First-principles data

Compound	Space group	Case	Method	Remark	ΔE_f [eV]
W3MoS6Se2	P-6m2	neutral S interstitial, 36-atom cell, from the pure elements	r2SCAN+rVV10	-	1.2
Hg2TeBr3	P21/c	neutral Hg vacancy (4-fold site), 24-atom cell, from the pure elements	TM	doubtful: it includes the strain energy of another functional's geometry	1.6
HgZn5Te6	R3	neutral Te vacancy (site 1 of 4), 24-atom cell, from the pure elements	DFT (LDA)	doubtful: it includes the strain energy of another functional's geometry	2.3
strontium tantalum titanium oxide Sr3Ta2TiO9	P-3m1	neutral missing O atom (V_O) (next to 1 Ta and 1 Ti), 30-atom cell, from the pure elements	DFT-HSE06	doubtful: it includes the strain energy of another functional's geometry	6.6
barium cobalt oxide BaCoO3	R-3m	neutral O self-interstitial (O_i), 30-atom cell, from the pure elements	DFT-r2SCAN	-	1.2
Ba2MgSeO6	Fm-3m	neutral H in an interstitial position (H_i), 40-atom cell, from the pure elements	BLYP	doubtful: it includes the strain energy of another functional's geometry	0.4
MgO8Cl2	P21/c	neutral missing O atom (V_O) (site 1 of 4), 44-atom cell, from the pure elements	SevenNet-0 (machine-learned potential)	-	0.3
intermetallic TaCu4Zn5	P4/mmm	neutral Cu-on-Ta antisite (Cu_Ta), 40-atom cell, from the pure elements	DFT-r2SCAN	-	0.7